gaseous GeH2(NiPr2), name: (diisopropylamido)dihydridogermanium / ωB97M-V//ωB97X-D3(BJ) (remark: not checked against measurements) / EA (adiabatic): 1.53 eV
bare tungsten(110), trichloro(cyclopentadienyl)hafnium adsorbed on a full inhibitor layer of butanethiol (bound by BuSH → C4H9* + S* + ½ H2; 2.7 per nm²), less one molecule per cell,, 1.48 nm² cell / rev-vdW-DF2//r²SCAN+rVV10 (remark: not checked against measurements) / molecular adsorption energy (negative if bound): -1.63 eV
N at the coincidence boundary between Rh (111) and Ti (0001), one solute atom per 1.00 nm², matched at 16:13 surface cells, rotated by 13.9°, Ti strained by 1.6% and 1.6% / DFT (r2SCAN) (remark: not checked against measurements; an idealized interface, with no sites tried inside the Ti; a lower, rearranged form isn't counted; the conductor would break within itself first) / free-surface segregation energy from an interstitial site in bulk Rh (negative if bound) (solute on the Ti fracture surface): -4.79 eV
(2×1)-reconstructed Si(100) surface with one Si–NH2 and one Si–H per dimer, all Si–NH2 on the same side of the row, O atom (in ClMoO2; bonded to Mo; one of 2 alike) of the adsorbed product of the step N-H* + MoO2Cl2 → N-MoO2Cl* + HCl, coverage 0.85 per nm² / PBEsol ΔSCF on r²SCAN+rVV10 geometries (remark: its lab check passed, but had no case like this; the product may have lower forms; less sure, as electrons probably drifted into a level that the hole pulls down) / O 1s core ionization energy (relative to the vacuum level of the surface with no adsorbate, calibrated using one experimental peak): 535.09 eV
self-trapped holes (a peroxide at charge +2) in amorphous In-Ga-Zn oxide (In:Ga:Zn = 10:1:1), charge +2, as a peroxide ion, with O bonded to Ga at 2.02 Å, In at 2.16 Å, and O bonded to In at 2.15 Å, In at 2.28 Å / DFT (r2SCAN) (remark: a learned potential made the glass) / d(O–O): 1.475 Å / highest harmonic frequency from a partial Hessian of the defect atoms only: 887 cm^-1 / mean q_Bader of that O: -0.71 e
isolated system of one neutral boron atom and one neutral arsenic atom, lowest electronic state found, the interaction energy over the bare nuclei's repulsion / scalar-relativistic r²SCAN (remark: not checked against measurements) / screening function Φ(R = 0.8 Å): 0.0248 / screening function Φ(R = 0.9 Å): 0.0176 / screening function Φ(R = 1 Å): 0.0123 / screening function Φ(R = 1.1 Å): 0.00804 / screening function Φ(R = 1.2 Å): 0.00476 / screening function Φ(R = 1.3 Å): 0.00231
the gas-phase oxidative addition Ru(C6H6) + NH3 → RuH(C6H6)(NH2) / PBE0-D3(BJ)//ωB97X-D3(BJ) (ωB97X-V for some structures) (remark: the same calculation in ωB97M-V missed its lab check on activation energies) / enthalpy of activation at 298 K (singlet pathway, from separated reactants): 16.5 kJ/mol
reaction CH2=NH(g) + e⁻ → H2CN⁻(g) + H(g), parent molecule: methanimine / ωB97M-V//ωB97X-D3(BJ) (remark: not checked against measurements) / thermochemical threshold Eth(0 K): 3.20 eV
clean (111) surface of aluminum, Cl atom (bonded to Al) of intact adsorbed AlCl3, coverage 0.91 per nm² / r²SCAN on r²SCAN+rVV10 geometries (remark: a charge-transfer final state, so the main line may lie higher) / Q_Bader of Cl (final state, incl. core-hole charge): -0.05 e / adsorbate Bader electron gain in the core-hole state (overstates charge transfer): 0.67
TS geometry for migration of atomic carbon into the NiSi2(111) surface terminated by Si, 2.0 C atoms/nm², between its most stable site up to 2.58 Å deep and that 2.58 to 5.16 Å deep / rev-vdW-DF2 / smaller of the two carbon normal-mode frequencies transverse to the reaction path with the host immobilized: 388 cm^-1 / C vib. freq. (fixed host, higher of 2 modes ⊥ to path): 678 cm^-1
CO2 on Ir(211) / rev-vdW-DF2 (remark: this method missed its lab check) / E_ads (negative if bound): -0.62 eV / formation energy w.r.t. H2O(g) + CH4(g) + H2(g): 1.36 eV
Pca2₁ HfO2, (111) film at 0% biaxial strain, uniform polarization reversal through the tetragonal structure / DFT (LDA) (remark: the same calculation in r2SCAN+rVV10 missed its lab check; real films switch at far lower fields) / intrinsic coercive field from max. dE/dP along the path, forward switching: 19.6 MV/cm / ideal coercive field from the steepest point of the switching energy profile, backward: 19.7 MV/cm
restructured amorphous Si3N4 surface bearing NH2 and NH following uptake of 5.2 HCl per nm², reaction HCl(g) → HCl(surface, split or whole), 1.16 nm² cell / r²SCAN+rVV10 (remark: not checked against measurements; a rebuilt layer, which a real surface needn't reach; its edge-sharing tetrahedra may be unusually reactive; one patch of a glass that a learned potential made) / mean reaction energy between zero coverage and this coverage: -1.50 eV / average ΔE of reaction over the coverage range from 3.4 per nm² to the present coverage: -1.12 eV
Ru at the Σ3 (111)[1-10] symmetric tilt grain boundary (coherent twin) in fcc Cu, substituting for Cu, 6.02 solute atoms per nm² / r²SCAN + Landauer transport (remark: this method missed its lab check on pure metals' clean boundaries; the solute hardly binds there; the solute's site lies off the boundary plane; may not be converged) / excess specific resistance relative to the clean boundary: 0.695 fΩ m² / resistance-area product: 0.720 fΩ m² / mean electron reflection probability: 44.5 % / Landauer conductance per unit area: 0.6187 ×10¹⁵ S/m²
model native oxide of Cu: Cu2O(100), bridging OH coverage 5.6 per nm², inhibitor layer of ethanol (bound by EtOH + OH* → C2H5O* + H2O), 1.43 nm² cell / HSE06-D3(BJ)//r²SCAN+rVV10 (remark: r2SCAN+rVV10 missed its lab check on layers' densities and losses) / saturation density of molecules, until sites are exhausted or further molecules bind over 0.5 eV more weakly than the first: 5.6 molecules per nm²
cleavage of the B–O bond in the borosilicate glass model cluster B(OH)F-OSi(OH)3 by aqueous HF, 3 further explicit waters, etchant at 1 mol/L, an alternative to the lowest path found, associative path / ωB97M-V/SMD//B3LYP-D4 (remark: this method missed its lab check) / Δ‡G at 25 °C (greatest increase from the reactants or any preceding local minimum): 51.2 kJ/mol